First-principles data

Crystal  Method  Remark  Result
Pnma Ni2Ge(001) on R-3m YOF(01-12), fit 2  r2SCAN+rVV10  this method failed a lab check: work of separation  work of separation 1.12 J m-2
Fm-3m TaC(100) on I4/mmm TaNi2(001)  r2SCAN+rVV10  -  work of separation 4.21 J m-2; d_min (film–substrate) 1.88 Å; contact potential -1.59 eV
orthorhombic BaI2(100)/orthorhombic AlGaN2(100) [wurtzite (11-20)]  r2SCAN+rVV10  -  work of separation 0.459 J m-2; d_min (film–substrate) 2.77 Å; dipole potential step across the interface 0.157 eV
MAX-phase Ti2GaN(0001)/cubic TiN(100)  r2SCAN+rVV10  -  work of separation 3.14 J m-2; d_min (film–substrate) 2.12 Å; contact potential 2.01 eV
P213 RhSi(110) on R3m RbIO3(11-20)  r2SCAN+rVV10  this method failed a lab check: work of separation  work of separation 0.861 J m-2
tetragonal V3B2(100)/tetragonal Ga2AsP(100) [zincblende (110)]  r2SCAN+rVV10  this method failed a lab check: work of separation  work of separation 3.05 J m-2
tetragonal Pd4Se(100)/tetragonal HfH2(101)  r2SCAN+rVV10  -  work of separation 3.44 J m-2; d_min (film–substrate) 1.81 Å; contact potential 1.08 eV
P42/mnm MgF2(101) on I-42d CuInSe2(101), fit 2  r2SCAN+rVV10  -  work of separation 0.407 J m-2; d_min (film–substrate) 2.06 Å; dipole potential step across the interface -0.645 eV
hexagonal Li3As(0001)/monoclinic BiVO4(010)  r2SCAN+rVV10  -  work of separation 0.935 J m-2; d_min (film–substrate) 1.84 Å; dipole potential step across the interface -2.12 eV
TaN(10-11) (P-6m2)/rhombohedral NaTmS2(10-14)  r2SCAN+rVV10  this method failed a lab check: work of separation  work of separation 2.34 J m-2
Cmcm BaPdS2(110) on P-3m1 HfS2(0001)  r2SCAN+rVV10  -  work of separation 0.438 J m-2; d_min (film–substrate) 3.32 Å; dipole potential step across the interface -1.87 eV
P-3m1 BaMg2P2(0001) on I-4m2 KGa3(110)  r2SCAN+rVV10  -  work of separation 0.828 J m-2; d_min (film–substrate) 2.59 Å; dipole potential step across the interface 0.275 eV